First-principles data

Task: estimate the DFT-HSE06 result for Fe_Ti in AgTi₂ [I4/mmm] (1 in 18).
Answer: substitution energy 0.72 eV

Task: estimate the DFT-HSE06 result for the (11-20) surface of IrNi2Sb6 [P-31m] (13.3 Å film).
Answer: work function 4.80 eV

Task: estimate the DFT-HSE06 result for a FeMn₂(001) slab [C2/m] (11.2 Å film) (remark: doubtful: it includes the strain energy of another functional's geometry).
Answer: surface energy 3.40 J/m²

Q: What does HSE06+D3(BJ) give for a nanosheet of Pt₂TiTa₂Se₁₀ [Cm] (2 layers)?
A: The work function is 5.28 eV.

Q: What does WC give for Ni₃CuIrTa [R3m]?
A: The density of states within about 0.4 eV of the Fermi level is 0.958 states/eV per atom.

Q: What does r²SCAN-L give for Ti_Pd⁰ in GaPdCoTi [I-4m2] (32-atom cell, from the pure elements) (remark: doubtful: it includes the strain energy of another functional's geometry)?
A: The formation energy is 0.81 eV.

Q: What does DFT-r2SCAN give for Al₃GaAs₂Sb₂ [Cm]?
A: The volume is 26.0 Å³ per atom.

Q: What does DFT-PBEsol give for the (100) surface of U2Ir2In [P4/mbm] (7.6 Å film)?
A: The surface energy is 1.97 J/m².

Task: estimate the DFT-HSE06 result for Pt₂Ca₂SiGe [P2₁].
Answer: density of states within about 0.4 eV of the Fermi level 0.208 states/eV per atom, shear modulus (Hill average) 15.74 GPa, Young's modulus (Hill average) 44.46 GPa, highest zone-centre vibration of the computed cell 421.7 cm⁻¹, energy of mixing from CaPtSi and CaPtGe in the P213 structure -3.732 meV/atom and Poisson's ratio (Hill average) 0.412

Q: What does DFT-PBEsol give for Pt₂TaSe₃Te₃ [Cm]?
A: The formation energy is -0.36 eV per atom.

Task: estimate the DFT-PBEsol result for PtPd5Ag4 [P4/mmm] (remark: doubtful).
Answer: density of states within about 0.2 eV of the Fermi level 0.810 states/eV per atom

Task: estimate the DFT-r2SCAN result for a wolframite-type VInO₄(001) slab [P2/c] (7.4 Å film).
Answer: mean distance to the nearest neighbour 1.823 Å, distance between the film's outermost nuclei 6.664 Å and shortest distance between two atoms 1.675 Å

Q: What does DFT-r2SCAN give for PdMnTe₄ [C2/m] (remark: doubtful)?
A: The shear modulus (Hill average) is 13.96 GPa, the Young's modulus (Hill average) is 36.93 GPa, the Poisson's ratio (Hill average) is 0.322, the longitudinal speed of sound in a polycrystal is 2.744 km/s, the transverse speed of sound in a polycrystal is 1.405 km/s and the elastic Debye temperature is 157.6 K.

Task: estimate the DFT-r2SCAN result for Zn₂MgTe₃ [I-4m2].
Answer: volume 30.3 Å³ per atom

Q: What does DFT-HSE06 give for Al_Hg (site 2 of 2) in Zn₃HgSe₄ [Cm] (25% Al)?
A: The computed widest gap near the Fermi level is 1.570 eV and the computed gap between filled and empty levels is 0.000 eV.

Q: What does DFT-PBEsol give for a Pd₆Y₂Sb₃(10-10) slab [P-62m] (13.1 Å film) (remark: doubtful: the cells may differ in a second way, such as a distortion that only some of them made, so their differences needn't come from the stated change)?
A: The work function is 3.96 eV.

Task: estimate the DFT-PBEsol result for TiW₂HfO₈ [Imm2].
Answer: density of states within about 0.4 eV of the Fermi level 0.434 states/eV per atom

Task: estimate the DFT-r2SCAN result for Mn substituting for Cu in MgCu4Bi [F-43m] (1 in 16).
Answer: lattice constant a 7.200 Å, mean distance from the doped site to its 6 nearest neighbours 2.595 Å and change in volume per atom 1.694 %

Task: estimate the OFR2 result for Au₃Pd₃V₂ [Fmmm] (remark: doubtful: it includes the strain energy of another functional's geometry).
Answer: formation energy -0.11 eV per atom

Task: estimate the DFT-PBEsol result for Bi substituting for Te in Ga2S2Te [I41md] (1 in 8).
Answer: net spin moment of the cell 1 μB and largest spin moment on one atom 0.330 μB

Task: estimate the DFT-r2SCAN result for the (110) surface of β-PtO2 [Pnnm] (6.4 Å film).
Answer: computed smallest direct gap 0.191 eV

Task: estimate the HISS result for Pt₃NiTi₄Ge₄ [P-43m].
Answer: volume 16.5 Å³ per atom

Q: What does DFT (LDA) give for Bi_Pb in CdPb₂S₂Se [I4/mmm] (1 in 10) (remark: doubtful: it includes the strain energy of another functional's geometry)?
A: The substitution energy is 0.70 eV.

Task: estimate the DFT-r2SCAN result for W_Mo (site 2 of 3) in Mo₆NbTi [P4/mmm] (1 in 24).
Answer: density of states within about 0.4 eV of the Fermi level 0.624 states/eV per atom